First-principles data

With GAM, we obtain for BaLaNiPO6 (Cm) a total magnetic moment per atom of 0.20 Bohr magnetons per atom.

Calculations on Al1 Co8 Fe4 Si3 (Pm-3m) (+3% (001) biaxial strain) with GGA-PBEsol yield a total magnetic moment per atom of 1.30 Bohr magnetons per atom.

With WC, we obtain for BaCrS2 (P4/nmm) (spins up-up-down-down) a total magnetic moment per atom of 0.00 Bohr magnetons per atom.

With SOGGA11, we obtain for Fe5CoSi2 (P-4m2) a total magnetic moment per atom of 1.17 Bohr magnetons per atom.

With WC, we obtain for Fe2 Mo1 (P63/mmc) (remark: doubtful) a total magnetic moment per atom of 0.40 Bohr magnetons per atom.

With r2SCAN meta-GGA, we obtain for Co8 Ta2 Ti1 W1 (P-4m2) a total magnetic moment per atom of 1.02 Bohr magnetons per atom.

Calculations on Np1 Sn3 (P4/mmm) with GGA-PBEsol yield a total magnetic moment per atom of 0.00 Bohr magnetons per atom.

With GGA-PBEsol, we obtain for C1 Fe6 N2 (P-31m) a total magnetic moment per atom of 0.94 Bohr magnetons per atom.